Calculated properties

At the DFT-r2SCAN level, ScRu6Ga5 [Immm] shows a C11 of 341 GPa, a C12 of 147 GPa, a C13 of 120 GPa, a C22 of 319 GPa, a C23 of 157 GPa and a C33 of 348 GPa.
According to DFT-r2SCAN, Zr2Ta2C3 [C2/m] has a C44 of 159 GPa, a C55 of 139 GPa, a C66 of 176 GPa, a C15 of 46.9 GPa, a C25 of -15.0 GPa and a C35 of 34.2 GPa.
At the r²SCAN+rVV10 level, C₁₆H₁₆O₁₄U [P1̄] shows a C45 of -4.3 GPa, a C46 of 2.9 GPa and a C56 of -0.4 GPa.
At the DFT-r2SCAN level, SrY₂O₄ [Pnma] shows a C44 of 71.8 GPa, a C55 of 61.9 GPa and a C66 of 59.6 GPa.
According to DFT-r2SCAN, La₂PdPt₂ [Immm] has a C11 of 120 GPa, a C12 of 79.4 GPa, a C13 of 84.2 GPa, a C22 of 136 GPa, a C23 of 76.8 GPa and a C33 of 157 GPa.
According to r²SCAN+rVV10, Ba₂IrSi [R3m] has a C11 of 62.4 GPa, a C12 of 33.4 GPa, a C13 of 4.9 GPa, a C33 of 36.7 GPa, a C44 of 0.7 GPa and a C14 of 0.7 GPa.
At the DFT-r2SCAN level, ScNi2Al2 [P4/nmm] (remark: elastically unstable) shows a C11 of 113 GPa, a C12 of 144 GPa, a C13 of 107 GPa, a C33 of 165 GPa, a C44 of 49.9 GPa and a C66 of 75.9 GPa.
At the DFT-r2SCAN level, ZrZnIn₂ [P4/mmm] shows a C11 of 169 GPa, a C12 of 51.7 GPa, a C13 of 58.8 GPa, a C33 of 172 GPa, a C44 of 57.2 GPa and a C66 of 58.6 GPa.
At the r²SCAN+U level, NaMn₂H₂Si₃BO₁₁ [P1̄] shows a C45 of 1.5 GPa, a C46 of 0.4 GPa and a C56 of -9.5 GPa.
According to DFT-r2SCAN, Au₅Al₂ [C2/c] has a C44 of 30.0 GPa, a C55 of 34.5 GPa, a C66 of 37.2 GPa, a C15 of 18.3 GPa, a C25 of -6.7 GPa and a C35 of 21.7 GPa.
At the DFT-r2SCAN level, SrCuF₄ [Cmc2₁] shows a C44 of 21.9 GPa, a C55 of 36.1 GPa and a C66 of 29.6 GPa.
According to r²SCAN+rVV10, GeSbTe₃ [P2₁/m] has a C44 of 7.7 GPa, a C55 of 8.8 GPa, a C66 of 13.4 GPa, a C15 of -1.6 GPa, a C25 of 1.1 GPa and a C35 of 0.1 GPa.
At the DFT-r2SCAN level, In₅Se [C2/m] shows a C46 of 4.2 GPa.
At the DFT-r2SCAN level, CaPd5Ge2 [Immm] shows a C11 of 146 GPa, a C12 of 93.2 GPa, a C13 of 95.8 GPa, a C22 of 225 GPa, a C23 of 106 GPa and a C33 of 159 GPa.
At the DFT-r2SCAN level, Y₄C₃ [I4̄3d] shows a C11 of 113 GPa, a C12 of 65.3 GPa and a C44 of 31.4 GPa.
At the DFT-r2SCAN level, PdGeTe [Pca2₁] shows a C11 of 183 GPa, a C12 of 58.9 GPa, a C13 of 50.2 GPa, a C22 of 168 GPa, a C23 of 47.9 GPa and a C33 of 189 GPa.